formula, symmetry, case, theory, decohesion energy without relaxation at a separation of 0.25 Å beyond the equilibrium interplanar spacing [J/m²], decohesion energy without relaxation at a separation of 0.45 Å beyond the equilibrium interplanar spacing [J/m²], decohesion energy without relaxation at a separation of 0.53 Å beyond the equilibrium interplanar spacing [J/m²], decohesion energy without relaxation at a separation of 0.65 Å beyond the equilibrium interplanar spacing [J/m²], decohesion energy without relaxation at a separation of 0.9 Å beyond the equilibrium interplanar spacing [J/m²], decohesion energy without relaxation at a separation of 1.4 Å beyond the equilibrium interplanar spacing [J/m²]
silicon (Si), No. 227, "brittle cleavage along a (111) sheet of As solutes occupying Si lattice sites, 1.95 As atoms/nm² (1 per 4 primitive surface cells), charge-neutral supercell, cleaved between atomic layers 2.36 Å apart", r²SCAN, 0.235, 0.591, 0.744, 0.972, 1.407, 2.110